Calculated properties

At the transition-state theory on r2SCAN+rVV10 level, (1-ethyl-1,4-cyclohexadiene)(ethylbenzene)ruthenium adsorbed on a full inhibitor layer of butylphosphonic acid (bound by BuPO3H2 + OH* → PC4H10O3* + H2O; 0.7 per nm²) on methylated a-SiO2 representing SiOCH, with surface densities of 2.8 nm⁻² for Si-CH3 and 1.4 nm⁻² for OH (1.45 nm² surface unit cell) (remark: not checked against measurements; one patch of a glass that a learned potential made; the slab may have a lower form; with estimated vibrations) shows a Arrhenius activation energy of molecular desorption (250 °C) of 0.77 eV, a log10 of the prefactor of molecular desorption in s⁻¹ (250 °C) of 19.1, a log10 of the rate constant of molecular desorption in s⁻¹ (150 °C) of 9.9, a log10 of the rate constant of molecular desorption in s⁻¹ (250 °C) of 11.7 and a log10 of the rate constant of molecular desorption in s⁻¹ (350 °C) of 12.8.
According to transition-state theory on r2SCAN+rVV10, bis(ethylbenzene)molybdenum adsorbed on a full inhibitor layer of bis(dimethylamino)dimethylsilane (bound by SiMe2(NMe2)2 + H* → SiC4H12N* + C2H7N; 1.8 per nm²) on non-crystalline Al2O3 with 7.2 surface OH groups per square nanometer (1.11 nm² surface unit cell) (remark: not checked against measurements; crowded by its periodic images; one patch of a glass that a learned potential made; the slab has a lower form; with estimated vibrations) has a Arrhenius activation energy of molecular desorption (250 °C) of 0.71 eV, a log10 of the prefactor of molecular desorption in s⁻¹ (250 °C) of 18.4, a log10 of the rate constant of molecular desorption in s⁻¹ (150 °C) of 9.9, a log10 of the rate constant of molecular desorption in s⁻¹ (250 °C) of 11.6 and a log10 of the rate constant of molecular desorption in s⁻¹ (350 °C) of 12.7.
At the transition-state theory on optB88-vdW//r2SCAN+rVV10 level, bis(ethylcyclopentadienyl)ruthenium adsorbed on a full inhibitor layer of butanal (bound by butanal → C4H7O* + ½ H2; 3.8 per nm²), less one molecule per cell, on clean ruthenium (0001) surface (1.57 nm² surface unit cell) (remark: not checked against measurements; the inhibitors move aside, over an unknown barrier; with estimated vibrations) shows a Arrhenius activation energy of molecular desorption (250 °C) of 1.08 eV, a log10 of the rate constant of molecular desorption in s⁻¹ (150 °C) of 5.4, a log10 of the rate constant of molecular desorption in s⁻¹ (250 °C) of 7.9 and a log10 of the rate constant of molecular desorption in s⁻¹ (350 °C) of 9.5.
According to transition-state theory on optB88-vdW//r2SCAN+rVV10, (cyclopentadienyl)tris(dimethylamido)hafnium adsorbed on a full inhibitor layer of butanoic acid (bound by nPrCOOH + NH2* → C4H7O2* + NH3; 4.3 per nm²) on amorphous Si3N4 with surface densities of 4.3 NH2 and 4.3 NH per nm² (1.16 nm² surface unit cell) (remark: not checked against measurements; one patch of a glass that a learned potential made; the slab has a lower form; with estimated vibrations) has a Arrhenius activation energy of molecular desorption (250 °C) of 1.05 eV, a log10 of the rate constant of molecular desorption in s⁻¹ (150 °C) of 6.6, a log10 of the rate constant of molecular desorption in s⁻¹ (250 °C) of 9.0 and a log10 of the rate constant of molecular desorption in s⁻¹ (350 °C) of 10.6.
According to transition-state theory on optB88-vdW//r2SCAN+rVV10, tricarbonyl(trimethylenemethane)ruthenium adsorbed on clean tungsten (110) surface (1.13 nm² surface unit cell) (remark: not checked against measurements; the adsorbed molecule has a nearly broken bond) has a Arrhenius activation energy of molecular desorption (250 °C) of 5.09 eV, a log10 of the rate constant of molecular desorption in s⁻¹ (150 °C) of -39.9, a log10 of the rate constant of molecular desorption in s⁻¹ (250 °C) of -28.3, a log10 of the rate constant of molecular desorption in s⁻¹ (350 °C) of -20.4 and a log10 of the rate constant of molecular desorption in s⁻¹ (450 °C) of -14.8.
According to transition-state theory on rev-vdW-DF2//r2SCAN+rVV10, TaCl5 adsorbed on a full inhibitor layer of (dimethylamino)trimethylsilane (bound by SiMe3(NMe2) → SiC5H14N* + ½ H2; 2.0 per nm²) on clean molybdenum (110) surface (1.54 nm² surface unit cell) (remark: not checked against measurements; with estimated vibrations) has a Arrhenius activation energy of molecular desorption (400 °C) of 0.66 eV, a log10 of the rate constant of molecular desorption in s⁻¹ (250 °C) of 11.2 and a log10 of the rate constant of molecular desorption in s⁻¹ (400 °C) of 12.7.
At the transition-state theory on ωB97M-V//r2SCAN+rVV10 level, tetrakis(tert-butoxo)hafnium adsorbed on a full inhibitor layer of acetic acid (bound by AcOH + OH* → C2H3O2* + H2O; 6.7 per nm²), less one molecule per cell, on non-crystalline HfO2 with 6.7 surface OH groups per square nanometer (1.19 nm² surface unit cell) (remark: not checked against measurements; crowded by its periodic images; one patch of a glass that a learned potential made; with estimated vibrations) shows a Arrhenius activation energy of molecular desorption (250 °C) of 1.29 eV, a log10 of the rate constant of molecular desorption in s⁻¹ (150 °C) of 6.8, a log10 of the rate constant of molecular desorption in s⁻¹ (250 °C) of 9.8 and a log10 of the rate constant of molecular desorption in s⁻¹ (350 °C) of 11.8.
According to transition-state theory on r2SCAN+rVV10, tricarbonyl(trimethylenemethane)ruthenium adsorbed on a full inhibitor layer of (dimethylamino)trimethylsilane (bound by SiMe3(NMe2) + H* → SiC3H9* + C2H7N; 2.7 per nm²), less one molecule per cell, on amorphous MoO3 with 4.1 OH per nm² (a model of molybdenum's native oxide) (1.46 nm² cell) (remark: not checked against measurements; a structure isn't fully relaxed; one patch of a glass that a learned potential made; with estimated vibrations) has a Arrhenius activation energy of molecular desorption (250 °C) of 0.79 eV, a log10 of the prefactor of molecular desorption in s⁻¹ (250 °C) of 17.6, a log10 of the rate constant of molecular desorption in s⁻¹ (150 °C) of 8.2, a log10 of the rate constant of molecular desorption in s⁻¹ (250 °C) of 10.0 and a log10 of the rate constant of molecular desorption in s⁻¹ (350 °C) of 11.2.